r2SCAN on HSE06 geometries run on zinc-blende gallium(III) phosphide, Ru_Ga, charge -1, spin 1, about C3v symmetry, nucleus: Ru with 4 P at 2.27 to 2.32 Å, part of the defect and with the most spin (remark: not checked against measurements; the ground state is unsure) finished: ¹⁰¹Ru nuclear quadrupole coupling constant e²qQ/h = 181 MHz
PBEsol on HSE06 geometries run on m-zirconium dioxide, Ru_Zr, charge 0, spin 1, about C1 symmetry, nucleus: Ru with 6 O at 1.89 to 2.17 Å, part of the defect and with the most spin (remark: not checked against measurements) finished: ¹⁰¹Ru nuclear quadrupole coupling constant e²qQ/h = 163 MHz
PBEsol on HSE06 geometries run on C (space group Fd-3m), Ru on C's site, charge +1, spin 1/2, about D2d symmetry, nucleus: Ru with 12 C at 1.82 to 2.58 Å, part of the defect and with the most spin (remark: not checked against measurements; another electronic state than HSE06's; not a gapped ground state in this method) finished: ¹⁰¹Ru nuclear quadrupole coupling constant e²qQ/h = 77.4 MHz